1. amorphous oxide with a metal composition of In:Ga:Zn = 5:1:6, O atom (bonded to 4 In; 2.81 Å from the defect) at an O vacancy with one H 3.7 Å away (charge -1; as H on metal; the missing O was bonded to 2 In and 2 Zn; the metals nearest to the vacant site are Zn at 1.8 Å, In at 2.0 Å, Zn at 2.3 Å, In at 2.7 Å and In at 3.4 Å): HSE06 on r²SCAN geometries (remark: such values missed their lab check; a learned potential made the glass; it may ionize in a larger cell; metals trap two of the electrons, and in HSE06 such forms are almost never as stable as charge +1) C_Q (e²qQ/h) of ¹⁷O 4.65 MHz
2. Pd_Rh defect 2.2 Å below the Rh(111) surface: rev-vdW-DF2 z(Pd) − z(top atoms of clean surface) -2.16 angstrom, shift of Pd from its lattice site 0.01 angstrom, distance between Pd and the closest Rh atom 2.69 angstrom, q_Bader(Pd) -0.05 e, greatest distance moved by a host atom 0.03 angstrom
3. 180°-twisted (antiparallel) GeI2 bilayer whose stacking slides from AbC AcB to AbC BaC, sites lettered from the bottom, anions in capitals: optB86b-vdW (remark: not checked against measurements; sensitive to the choice of valence shells) formation energy of a shear domain wall within the FK model 0.429 eV/nm, EDW (tensile wall, FK model) 0.699 eV/nm, domain wall (DW) width (tensile type, Frenkel-Kontorova estimate) 4.69 nm
4. baddeleyite-type hafnium dioxide, Zr incorporated on the Hf sublattice paired with Lu incorporated on the Hf sublattice (Zr_Hf–Lu_Hf), charge 0, spin 1/2, about C1 symmetry: r²SCAN on HSE06 geometries total hafnium spin population -0.04 electrons, total lutetium spin population 0.01 electrons, total oxygen spin population 1.03 electrons, total zirconium spin population 0.00 electrons
5. clean, 2×1-reconstructed (001) face of germanium, band of the bend of GeH bonded to three Ge (2 modes per cell) at the reacting site after the step SiH3CH3(g) → SiH2CH3* + H* (at the two atoms of one dimer (bare Ge and bare Ge)), 2.6 nm² cell: GGA-PBEsol (remark: the product may have lower forms) harmonic vibrational frequency (intensity-weighted average) 526 cm^-1
6. AB-type thermal ALD of MoSi2 on silicon-terminated hexagonal MoSi2(10-11) (A = MoF5, B = SiH3N(CH3)2), doses: 10 Pa for 2 s then 100 Pa for 10 s, with 5 s purges: a mean-field microkinetic model on optB88-vdW//rev-vdW-DF2 (worse than guessing on published processes) (remark: this model missed its lab check; saturation is unsure, as dense layers rebuild the surface; self-limited growth, off the film's composition, with solid Mo2N favoured; not yet steady) net Mo growth per cycle at 300 °C 0.22 atoms/nm², net Si growth per cycle at 300 °C 0.00 atoms/nm², net Mo growth per cycle at 400 °C 0.33 atoms/nm², net Si growth per cycle at 400 °C 0.00 atoms/nm²
7. cubic indium sesquioxide, Zr incorporated on the In sublattice paired with Mg incorporated on the In sublattice (Zr_In–Mg_In), charge 0, on the In site with 6 O at 2.18 Å and the In site with 6 O at 2.13 to 2.23 Å: r²SCAN mean QTAIM charge q(O) of 2 atoms 3.5 Å from the centre of the defect -1.33 e, Bader charge of one O atom 3.7 Å from the defect center -1.33 e, mean QTAIM charge q(In) of 2 atoms 4.3 Å from the centre of the defect 1.92 e, Bader charge of one In atom 4.9 Å from the defect center 1.93 e
8. aqueous-phase rupture of the Si–H bond of Si(OH)3-H by the OH⁻ anion, with the N(CH3)4⁺ cation, 3 further explicit waters, etchant at 1 mol/L, its parts already together, associative path: PBE0-D3(BJ)/SMD//B3LYP-D4 (remark: this method missed its lab check) reactant-complex free energy at 25 °C, referenced to the free reactants -21.7 kJ/mol, Gibbs free energy of the first transition state (Si-O bond formation) relative to the separated reactants at 25 °C 31.7 kJ/mol, Gibbs free energy change for forming the intermediate adduct from the separated reactants at 25 °C 9.2 kJ/mol, ΔG(TS2, Si–H cleavage + H transfer) vs. separated reactants at 25 °C 34.7 kJ/mol, relative free energy of the product complex (PC) at 25 °C, with the sum of the isolated reactants set to zero -92.8 kJ/mol